Crystal	Symmetry	Case	Functional	Result	experiment
W2Mo2Se5Te3	P3m1	-3% uniaxial strain along [11-20]	rev-vdW-DF2	lattice parameter a 3.377 Å; c 27.05 Å; volumetric mass density 8.466 g/cc; mean nearest-neighbour (NN) spacing 2.581 Å; shortest Te–X distance (X in the first shell) 2.704 Å; longest Te–neighbour distance in the first coordination sphere 2.730 Å	-
Al4HfZrC5	R3m, No. 160	+2% biaxial strain in the (0001) plane	DFT-r2SCAN	lattice parameter a 3.394 Å; c 40.57 Å; volumetric mass density 5.386 g/cc; mean nearest-neighbour (NN) spacing 2.100 Å; shortest Zr–X distance (X in the first shell) 2.386 Å; longest Zr–neighbour distance in the first coordination sphere 2.398 Å	-
PbSnPF	Amm2, No. 38	-	DFT-PBEsol	lattice parameter a 3.750 Å; b 3.742 Å; c 12.72 Å; volumetric mass density 6.995 g/cc; mean nearest-neighbour (NN) spacing 2.614 Å; shortest P–X distance (X in the first shell) 2.499 Å	-
In2GaPSb2	I-4m2, No. 119	-2% uniaxial strain along [001]	DFT-r2SCAN	lattice parameter a 4.411 Å; c 18.25 Å; volumetric mass density 5.369 g/cc; mean nearest-neighbour (NN) spacing 2.628 Å; shortest Sb–X distance (X in the first shell) 2.655 Å; longest Sb–neighbour distance in the first coordination sphere 2.787 Å	-
Mg3Sb2	P-3m1	-	DFT-PBEsol	lattice parameter a 4.557 Å; c 7.177 Å; volumetric mass density 4.071 g/cc; mean nearest-neighbour (NN) spacing 2.877 Å	a = 4.568, c = 7.229 Å (α), density 4.088 g/cm³ (298 K)
PdTeSe	P3m1, No. 156	-1.5% biaxial strain in the (0001) plane	PBE+D3(BJ)	lattice parameter a 3.847 Å; c 4.958 Å; volumetric mass density 8.179 g/cc; mean nearest-neighbour (NN) spacing 2.602 Å; shortest Pd–X distance (X in the first shell) 2.575 Å; longest Pd–neighbour distance in the first coordination sphere 2.656 Å	-
Pt2NCl	P-4m2, No. 115	+0.8% biaxial strain in the (001) plane	DFT-PBEsol	lattice parameter a 3.062 Å; c 6.457 Å; volumetric mass density 12.06 g/cc; mean nearest-neighbour (NN) spacing 2.122 Å; shortest N–X distance (X in the first shell) 2.009 Å; longest N–neighbour distance in the first coordination sphere 2.009 Å	-
La2TaAsO8	Cm	-1% biaxial strain in the (001) plane	DFT-PBEsol	lattice parameter a 13.95 Å; b 3.868 Å; c 5.614 Å; volumetric mass density 7.264 g/cc; mean nearest-neighbour (NN) spacing 1.966 Å; shortest O–X distance (X in the first shell) 1.788 Å	-
Ga5AlN6	P3m1, No. 156	-	DFT-PBEsol	lattice parameter a 3.170 Å; c 15.46 Å; volumetric mass density 5.673 g/cc; mean nearest-neighbour (NN) spacing 1.931 Å	-
AlVSe4	-	isolated sheet	DFT-PBEsol	lattice parameter a 3.335 Å; b 6.112 Å; mean nearest-neighbour (NN) spacing 2.476 Å; vertical distance between the top and bottom atoms 3.054 Å; shortest V–X distance (X in the first shell) 2.470 Å; longest V–neighbour distance in the first coordination sphere 2.471 Å	-
Ga3AlSb3As	Amm2	+2.4% biaxial strain in the (001) plane	DFT-PBE	lattice parameter a 4.415 Å; b 8.847 Å; c 11.92 Å; volumetric mass density 4.824 g/cc; mean nearest-neighbour (NN) spacing 2.620 Å; shortest Sb–X distance (X in the first shell) 2.663 Å	-
Sr3Ti2CrO9	Cmmm, No. 65	-	PBE+U	lattice parameter a 5.567 Å; b 16.70 Å; c 3.903 Å	-
GeO2	Cc, No. 9	+0.75% biaxial strain in the (001) plane	DFT-PBE	lattice parameter a 5.237 Å; b 9.101 Å; c 8.614 Å; volumetric mass density 3.386 g/cc; mean nearest-neighbour (NN) spacing 1.761 Å; shortest Ge–X distance (X in the first shell) 1.756 Å	unstrained GeO2 (phase not stated): density 4.228 g/cm³ (given as specific gravity)
LuCoSi3	Cmmm, No. 65	-	DFT-PBE	lattice parameter a 3.885 Å; b 21.00 Å; c 3.892 Å	-
RhCo3Pt	R3m, No. 160	+0.8% biaxial strain in the (0001) plane	DFT-PBEsol	lattice parameter a 2.633 Å; c 30.99 Å; volumetric mass density 12.72 g/cc; mean nearest-neighbour (NN) spacing 2.492 Å; shortest Co–X distance (X in the first shell) 2.421 Å; longest Co–neighbour distance in the first coordination sphere 2.633 Å	-
15R-ZnS	R3m	at 9 GPa	DFT-PBEsol	lattice parameter a 3.668 Å; c 45.09 Å; volumetric mass density 4.620 g/cc; mean nearest-neighbour (NN) spacing 2.248 Å; shortest S–X distance (X in the first shell) 2.246 Å; longest S–neighbour distance in the first coordination sphere 2.252 Å	ZnS (15R, R3m) at ambient pressure: a = 3.822, c = 46.79 Å (hexagonal axes); ZnS (wurtzite, P63mc) at ambient pressure: density 4.1 g/cm³ (synthetic)
α-MnTe	-	-2% biaxial strain in the (0001) plane	DFT-PBE	lattice parameter a 4.005 Å; c 6.516 Å; volumetric mass density 6.697 g/cc; mean nearest-neighbour (NN) spacing 2.829 Å; shortest Mn–X distance (X in the first shell) 2.829 Å; longest Mn–neighbour distance in the first coordination sphere 3.258 Å	unstrained MnTe (NiAs type, P63/mmc): a = 4.158 Å; unstrained MnTe (hexagonal, P63/mmc): density 6 g/cm³ (298 K)
Cu2FeGeTe4	I-42m, No. 121	at 4 GPa	DFT-PBEsol	lattice parameter a 5.836 Å; c 11.56 Å; volumetric mass density 6.462 g/cc; mean nearest-neighbour (NN) spacing 2.502 Å; average distance from the Fe site to its 4 nearest neighbors 2.483 Å	-
rutile SnO2	P4_2/mnm, No. 136	+1.2% biaxial strain in the (001) plane	DFT-PBEsol	lattice parameter a 4.830 Å; c 3.191 Å; volumetric mass density 6.724 g/cc; mean nearest-neighbour (NN) spacing 2.073 Å; shortest O–X distance (X in the first shell) 2.073 Å; longest O–neighbour distance in the first coordination sphere 2.092 Å	unstrained SnO2 (P42/mnm): density 6.95 g/cm³ (298 K); unstrained SnO2 (cassiterite, P42/mnm): a = 4.718, c = 3.161 Å
InGaSeTe	P3m1, No. 156	-	rev-vdW-DF2	lattice parameter a 4.073 Å; c 16.94 Å; volumetric mass density 5.337 g/cc; mean nearest-neighbour (NN) spacing 2.655 Å	-
Ge2Sb2Se2Te3	Cm, No. 8	+1% uniaxial strain along [100]	DFT-r2SCAN	lattice parameter a 13.65 Å; b 5.910 Å; c 9.686 Å; volumetric mass density 5.582 g/cc; mean nearest-neighbour (NN) spacing 2.712 Å; shortest Sb–X distance (X in the first shell) 2.711 Å	-
MnCoNi2	F-43m	-	DFT-PBEsol	lattice parameter a 5.594 Å; volumetric mass density 8.774 g/cc; mean nearest-neighbour (NN) spacing 2.422 Å	-
Ge8S3Se4Te	Pm, No. 6	-	rev-vdW-DF2	lattice parameter a 8.768 Å; b 3.857 Å; c 10.98 Å; volumetric mass density 5.012 g/cc; mean nearest-neighbour (NN) spacing 2.533 Å; ∠(a, c) of the conventional cell 90.33 deg	-
wurtzite MgSe	P6_3mc, No. 186	+4.5% biaxial strain in the (11-20) plane	DFT-PBEsol	lattice parameter a 4.322 Å; c 7.086 Å; volumetric mass density 3.131 g/cc; mean nearest-neighbour (NN) spacing 2.597 Å; shortest Se–X distance (X in the first shell) 2.597 Å; longest Se–neighbour distance in the first coordination sphere 2.636 Å	unstrained MgSe (cubic): density 4.2 g/cm³; unstrained MgSe (hexagonal, P63mc): a = 4.145, c = 6.723 Å